Calculated properties

Formula	Space group	Case	Theory	Shear stress (true) at 1.4% applied shear strain [GPa]	Shear stress (true) at 3.5% applied shear strain [GPa]	Shear stress (true) at 7% applied shear strain [GPa]	Shear stress (true) at 10.5% applied shear strain [GPa]	Shear stress (true) at 14% applied shear strain [GPa]	Shear stress (true) at 17.5% applied shear strain [GPa]
Ge	Fd-3m	ordered alloy with Be on 1 of 16 Ge sites, neutral Ge15Be cell of symmetry F-43m, in shear on (111) along [11-2], other stresses relaxed	r²SCAN	0.51	1.17	2.13	3.07	3.95	4.77